First-principles data

hexagonal Ti in P6₃/mmc, one oxygen atom captured by a single vacancy, O coordinated by 5 Ti, vacancy formation energy included, O referenced to gas-phase O₂
functional: PBEsol on rescaled r2SCAN geometries
remark: not checked against measurements; a site further from the vacancy may bind it more
solution energy without ZPE correction: -3.58 eV
solution energy including r2SCAN zero-point energy: -3.55 eV

hydrogenated amorphous silicon carbonitride (SiCN:H) with 39% H (modelled as Si36N22C28H54), one Ne atom, at one cell's lowest site, centred 2.33 Å from the nearest atom of the undisturbed glass, closest contact Ne to H 2.34 Å
functional: r2SCAN on r2SCAN+rVV10 geometries
remark: not checked against measurements; the glass is a bond-switching model
incorporation energy E_inc (free-gas reference, negative means bound): -0.04 eV

amorphous TiO₂ with one added Ru atom, in charge state +2, EF = (E_VBM + E_CBM)/2, averaged over the most favourable site per cell
functional: r2SCAN
remark: not checked against measurements; a learned potential made the glass
formation energy in the Ru-rich limit (bulk Ru reference): -0.15 eV
E_sol (ref. free Ru atom): -6.42 eV

cubic HfN in Fm3̄m, F interstitial, lowest-energy site, F coordinated by 4 Hf and 4 N, relative to gas-phase F₂
functional: RPBE on rescaled r2SCAN geometries
remark: not checked against measurements
solution energy without ZPE correction: 0.70 eV
solution energy including r2SCAN zero-point energy: 0.78 eV

an extra La atom in amorphous Al2SiO5, charge +3, Fermi level at mid-gap, mean over cells' lowest sites
functional: PBEsol on r2SCAN geometries
remark: not checked against measurements; a learned potential made the glass
formation energy in the La-rich limit (bulk La reference): -3.86 eV
E_sol (ref. free La atom): -8.60 eV

interstitial In in amorphous BN with sp²-hybridized bonding, in charge state +2, EF = (E_VBM + E_CBM)/2, averaged over the most favourable site per cell
functional: r2SCAN
remark: not checked against measurements; the glass is a bond-switching model; the glass settled further in some cells; charge or spin leaves the guest in some cells
formation energy in the In-rich limit (bulk In reference): 2.21 eV
E_sol (ref. free In atom): -0.19 eV

cubic Mo in Im3̄m, substitutional Rh impurity
functional: optB86b-vdW on r2SCAN geometries
remark: not checked against measurements
Rh defect formation energy (reference: elemental bulk Rh): 0.49 eV

densified amorphous SiO2, one triplet O2 molecule, at one cell's lowest site, centred 2.96 Å from the nearest atom of the undisturbed glass, closest contact O to O 2.88 Å
functional: r2SCAN+rVV10
remark: not checked against measurements; the glass is a bond-switching model; the search can miss sites where the gas takes an electron or reacts
incorporation energy E_inc (free-gas reference, negative means bound): -0.32 eV
ZPE correction to the solution energy: 0.03 eV

amorphous SiN:H containing 20 at.% hydrogen (modeled as Si₄₄N₆₂H₂₆), one He atom, most stable site in a single supercell, center 2.18 Å from the nearest unperturbed host atom, shortest guest–host distance d(He–H) = 2.25 Å
functional: rev-vdW-DF2 on r2SCAN+rVV10 geometries
remark: not checked against measurements; the glass is a bond-switching model
incorporation energy E_inc (free-gas reference, negative means bound): 0.08 eV

cubic NiAl in Pm3̄m, boron trapped by the nickel vacancy, 8 Al and 6 Ni around B, counting Ni vacancy formation relative to pure Ni, B supplied by B₂H₆ with loss of H₂
functional: r2SCAN+rVV10 on rescaled r2SCAN geometries
remark: not checked against measurements
solution energy without ZPE correction: 2.74 eV
solution energy including r2SCAN zero-point energy: 2.35 eV

cubic WN in Pm3̄m, Ag substitutional on W, rich conditions defined by equilibrium with the elemental solids or by vacancy formation energies falling to zero, other intermetallic or compound phases disregarded
functional: RPBE on r2SCAN geometries
remark: not checked against measurements
heat of solution of bulk silver at the W-rich limit: 4.47 eV
heat of solution of bulk silver at the N-rich limit: 4.00 eV

fluorosilicate glass (SiOF) with 7% F (modelled as Si36F8O68), one NO molecule, at one cell's lowest site, centred 2.82 Å from the nearest atom of the undisturbed glass, closest contact O to F 2.89 Å
functional: rev-vdW-DF2 on r2SCAN+rVV10 geometries
remark: not checked against measurements; the glass is a bond-switching model; the search can miss sites where the gas takes an electron or reacts
incorporation energy E_inc (free-gas reference, negative means bound): -0.28 eV

an extra Zn atom in hydrogenated amorphous silicon carbide (SiC:H) with 42% H, charge 0, mean over cells' lowest sites
functional: HSE06 on r2SCAN geometries
remark: not checked against measurements; the glass is a bond-switching model
E_sol (ref. free Zn atom): 0.19 eV

amorphous Ru₇₂B₂₈ with one added Ru atom, initially placed in the largest voids and relaxed, averaged over sites
functional: r2SCAN
remark: not checked against measurements; a learned potential made the glass
formation energy in the Ru-rich limit (bulk Ru reference): 0.82 eV

Si₃₂C₁₆O₄₈H₃₂ model of organosilicate glass (SiCOH) in which one bridge in four is CH₂, one Ar atom, most stable site in a single supercell, center 2.85 Å from the nearest unperturbed host atom, shortest guest–host distance d(Ar–H) = 2.88 Å
functional: PBE0-D3(BJ) on r2SCAN+rVV10 geometries
remark: not checked against measurements; the glass is a bond-switching model
incorporation energy E_inc (free-gas reference, negative means bound): -0.19 eV

hydrogenated amorphous carbon (a-C:H) with 36% H (modelled as C96H54), one triplet O2 molecule, at one cell's lowest site, centred 2.17 Å from the nearest atom of the undisturbed glass, closest contact O to H 2.18 Å
functional: r2SCAN on r2SCAN+rVV10 geometries
remark: not checked against measurements; the glass is a bond-switching model; the search can miss sites where the gas takes an electron or reacts
incorporation energy E_inc (free-gas reference, negative means bound): 0.26 eV

WSi2 in I4/mmm, Ta on W's site, rich limits set by the pure elements or spontaneous vacancies, ignoring other compounds
functional: RPBE on r2SCAN geometries
remark: not checked against measurements; may not be converged with the cell's size
heat of solution of bulk tantalum at the W-rich limit: -0.25 eV
heat of solution of bulk tantalum at the Si-rich limit: -1.16 eV

an extra Zn atom in amorphous SiO2, charge +2, Fermi level at mid-gap, mean over cells' lowest sites
functional: r2SCAN
remark: not checked against measurements; a learned potential made the glass
formation energy in the Zn-rich limit (bulk Zn reference): 2.91 eV
E_sol (ref. free Zn atom): 1.43 eV

an extra Co atom in hydrogenated amorphous silicon nitride (SiN:H) with 20% H, charge +3, Fermi level at mid-gap, mean over cells' lowest sites
functional: DD-PBE0 on r2SCAN geometries
remark: not checked against measurements; the glass is a bond-switching model; charge or spin leaves the guest in some cells; an electronic state is unsure
E_sol (ref. free Co atom): 1.37 eV

amorphous Ru₅₀Zr₅₀ with one added W atom, initially placed in the largest voids and relaxed, averaged over sites
functional: RPBE on r2SCAN geometries
remark: not checked against measurements; a learned potential made the glass
formation energy in the W-rich limit (bulk W reference): 1.21 eV

tetragonal Ta₄N₃ in I4/mmm, Cu substitutional on N, ordered alloy, lowest-energy inequivalent site, rich limits from the pure elements or spontaneous vacancy formation, competing phases ignored
functional: PBEsol on r2SCAN geometries
remark: not checked against measurements
heat of solution of bulk copper at the Ta-rich limit: 3.65 eV
heat of solution of bulk copper at the N-rich limit: 4.99 eV

cubic Pt in Fm3̄m, one boron atom captured by a single vacancy, B coordinated by 5 Pt, vacancy formation energy included, B from B₂H₆ releasing H₂
functional: r2SCAN+rVV10 on rescaled r2SCAN geometries
remark: not checked against measurements; run without spin, though r2SCAN would give the crystal moments
solution energy without ZPE correction: 0.25 eV
solution energy including r2SCAN zero-point energy: -0.08 eV

Ta2C in P-3m1, Ag on C's site
functional: PBEsol on r2SCAN geometries
remark: not checked against measurements
Ag impurity formation energy, referenced to bulk Ag and diamond: 8.80 eV

amorphous Si₃N₄ with one added Co atom, in charge state +3, EF = (E_VBM + E_CBM)/2, averaged over the most favourable site per cell
functional: r2SCAN+rVV10 on r2SCAN geometries
remark: not checked against measurements; a learned potential made the glass; charge or spin leaves the guest in some cells; the guest binds to a flaw of the glass in some cells; an electronic state is unsure
formation energy in the Co-rich limit (bulk Co reference): 4.75 eV
E_sol (ref. free Co atom): -0.15 eV